According to r2SCAN, orthorhombic ordered ZnTe0.75Se0.25 (#38) has a computed band gap of 1.40 eV.